Simulation summary

Within DFT-HSE06, rock-salt CrN in Fm-3m (remark: not the ground state) is found to have a calculated band-gap energy of 0.00 eV. Within GW (G0W0 from PBEsol), hexagonal Y2O3 in P-3m1 (+2% biaxial strain parallel to (11-20)) is found to have a calculated band-gap energy of 5.88 eV. In experiments on unstrained Y2O3 (Ia-3), the band gap is 5.8 eV. rock-salt NaF in Fm-3m was studied in GW (G0W0 from PBE), where its calculated band-gap energy equals 10.34 eV. Experimentally, NaF (Fm-3m) has a band gap of 11.5 eV (approximate). Within DFT-HSE06, double perovskite Ba2ScNbO6 in Fm-3m is found to have a calculated band-gap energy of 4.10 eV. An ultrathin sheet of zirconium selenide (ZrSe2) (uniaxial strain of -2.4% parallel to the shortest primitive vector) was studied in PBE0@PBE, where its calculated band-gap energy equals 1.59 eV. Within DFT-PBE, orthorhombic iron nickel germanide (FeNiGe2) in Pmc2_1 is found to have a calculated band-gap energy of 0.00 eV. Within HSE06@PBE, trigonal SrMg2Bi2 intermetallic in P-3m1 is found to have a calculated band-gap energy of 1.03 eV. c-BN (at 1.5 GPa) was studied in GW (G0W0 from PBE), where its calculated band-gap energy equals 6.06 eV. Measurements on BN (cubic, F-43m) at ambient pressure find a band gap of 6.4 eV.